First-principles data

| Formula | Symmetry | Functional | Result |
|---|---|---|---|
| Rh3PdGa4 | Pmmm | DFT (r2SCAN) | volume 14 A^3/atom |
| KCm<sub>2</sub>NbO<sub>6</sub> | C2/m, monoclinic | r2SCAN shifted to the HSE06 gap | long-wavelength index of refraction 2.02; electronic dielectric constant 4.09; real part of the complex refractive index at 589 nm 2.06; optical anisotropy Δn in the long-wavelength limit 0.015; refractive-index anisotropy at 589 nm 0.018; Abbe number 35 |
| CaRhAs | P-62m, hexagonal | DFT (r2SCAN) | ε″ (interband, 3 eV) 6.5; ε″ (interband, 5 eV) 7.7 |
| Na<sub>4</sub>PmTb<sub>3</sub>Te<sub>8</sub> | R-3m, rhombohedral | r2SCAN+rVV10 | volume 32 A^3/atom |
| bismuth orthoborate | Pna2<sub>1</sub>, orthorhombic | DFT (r2SCAN) | effective mass of holes in the c direction 0.91 m0; hole effective mass along b 3.0 m0; m<sub>h</sub>* along a 3.2 m0 |
| Sr<sub>2</sub>Au<sub>4</sub>InSn<sub>3</sub> | P-4m2, tetragonal | DFT (r2SCAN) | intensity reflection coefficient at 450 nm 49 %; intensity reflection coefficient at 550 nm 55 %; intensity reflection coefficient at 633 nm 60 %; intensity reflection coefficient at 650 nm 60 % |
| Cr<sub>2</sub>CAs | P6<sub>3</sub>/mmc, hexagonal | DFT (r2SCAN) | electric field gradient V<sub>zz</sub> at As -11.9 ×10²¹ V/m²; η<sub>Q</sub>(As) 0.00; magnitude of the As quadrupole coupling constant 89.7 MHz; As NQR frequency ν<sub>NQR</sub> (highest line) 44.8 MHz |
| CaAl<sub>4</sub>Si<sub>2</sub>O<sub>10</sub>(OH)<sub>2</sub> | Cc, monoclinic | DFT (r2SCAN) | Al 3p PDOS per atom integrated over occupied states 0.7; DOS-weighted average of E − E<sub>VBM</sub> over occupied Al 3p states -3.81 eV; H 1s PDOS per atom integrated over occupied states 0.3; DOS-weighted average of E − E<sub>VBM</sub> over occupied H 1s states -5.54 eV; Si 3p PDOS per atom integrated over occupied states 0.9; DOS-weighted average of E − E<sub>VBM</sub> over occupied Si 3p states -4.69 eV |
| MgAg<sub>2</sub> | Cmcm, orthorhombic | DFT (r2SCAN) | ε″ (interband, 3 eV) 3.9; ε″ (interband, 5 eV) 3.4 |
| AlSnO(BO<sub>3</sub>) | Pnma, orthorhombic | DFT (r2SCAN) | Al 3p PDOS per atom integrated over occupied states 0.7; DOS-weighted average of E − E<sub>VBM</sub> over occupied Al 3p states -5.85 eV; Sn 5s PDOS per atom integrated over occupied states 1.6; DOS-weighted average of E − E<sub>VBM</sub> over occupied Sn 5s states -4.27 eV; Sn 5p PDOS per atom integrated over occupied states 1.2; DOS-weighted average of E − E<sub>VBM</sub> over occupied Sn 5p states -3.37 eV |
| Hf<sub>3</sub>Zr<sub>3</sub>CrBi<sub>2</sub> | P-62m, hexagonal | DFT (r2SCAN) | electric field gradient V<sub>zz</sub> at Bi 1.11 ×10²¹ V/m²; η<sub>Q</sub>(Bi) 0.00; magnitude of the Bi quadrupole coupling constant 11.3 MHz; Bi NQR frequency ν<sub>NQR</sub> (highest line) 1.89 MHz |
| Y<sub>2</sub>TaRu<sub>5</sub>Si<sub>2</sub> | P4/mbm, tetragonal | DFT (r2SCAN) | Si 3p PDOS per atom integrated over occupied states 2.6; occupied Si 3p band center relative to the Fermi level -4.02 eV |
| ordered W<sub>0.5</sub>Mo<sub>0.5</sub>TeSe | P3m1, trigonal | r2SCAN shifted to the HSE06 gap + SOC | calculated E<sub>onset</sub> − E<sub>g</sub> 0.87 eV; energy at which direct absorption first reaches 10 per micrometre 1.65 eV; linear absorption coefficient (direct transitions, 589 nm) 24 per μm; theoretical maximum power conversion efficiency of a 0.5 μm thick solar cell from direct absorption 5.7 % |
| Ba2Pt5Ga4 | Fmmm | DFT (r2SCAN) | nearest-neighbour Pt–Ga distance 2.53 Å; nearest-neighbour Ba–Ga distance 3.35 Å |
| Fe5NiPt4 | Pmmm | DFT (r2SCAN) | E<sub>form</sub> -0.3 eV per atom |
| Y<sub>2</sub>RhB<sub>10</sub> | Pbam, orthorhombic | DFT (r2SCAN) | rigidity modulus 114 GPa; Young's modulus (Y) 286 GPa; Poisson's ratio 0.26; density ρ 4.86 g/cm³; bulk modulus of elasticity 195 GPa; universal anisotropic index 1.4 |
| MgPtP | Pmc2<sub>1</sub>, orthorhombic | DFT (r2SCAN) | E<sub>form</sub> -0.8 eV per atom |
| Co<sub>7</sub>Al<sub>3</sub> | C2/m, monoclinic | DFT (r2SCAN) | elastic modulus c<sub>11</sub> 308 GPa; elastic modulus c<sub>12</sub> 125 GPa; elastic modulus c<sub>13</sub> 108 GPa; elastic modulus c<sub>22</sub> 351 GPa; elastic modulus c<sub>23</sub> 55.1 GPa; elastic modulus c<sub>33</sub> 365 GPa |
| TiTa<sub>6</sub>C<sub>3</sub>S<sub>6</sub> | C2/m, monoclinic | hybrid DFT (HSE06) | calculated energy gap 0.0 eV |
| Zr<sub>3</sub>NiSi<sub>2</sub> | Pnma, orthorhombic | DFT (r2SCAN) | plasma frequency ω<sub>p</sub> 2.27 eV; square root of the mean-square Fermi velocity 2.39 ×10⁵ m/s; product of resistivity and mean free path 25.3 ×10⁻¹⁶ Ω m²; smallest intraband plasma frequency 1.75 eV; highest plasma frequency ω<sub>p</sub> in any direction 2.77 eV; ρ × λ (best axis) 18.2 ×10⁻¹⁶ Ω m² |
| Cs<sub>5</sub>AuO<sub>2</sub>(CO<sub>3</sub>) | Pmm2, orthorhombic | r2SCAN+rVV10 | E<sub>form</sub> -1.5 eV per atom |
| BaRh<sub>3</sub>BAs | Cmcm, orthorhombic | DFT (r2SCAN) | magnitude of the B quadrupole coupling constant 0.135 MHz; B NQR frequency ν<sub>NQR</sub> (highest line) 0.067 MHz; electric field gradient V<sub>zz</sub> at As -13.4 ×10²¹ V/m²; η<sub>Q</sub>(As) 0.01; magnitude of the As quadrupole coupling constant 101 MHz; As NQR frequency ν<sub>NQR</sub> (highest line) 50.3 MHz |
| Ba<sub>2</sub>AuBi<sub>3</sub> | Pmm2, orthorhombic | r2SCAN+rVV10 | elastic modulus c<sub>44</sub> 3.4 GPa; elastic modulus c<sub>55</sub> 9.3 GPa; elastic modulus c<sub>66</sub> 18.2 GPa |
| strontium gallium tantalate | Fm-3m, cubic | hybrid DFT (HSE06) | calculated lowest direct bandgap 5.59 eV; calculated SOC-corrected band gap 5.49 eV; calculated direct gap E<sub>g</sub>,dir with spin-orbit coupling included 5.49 eV |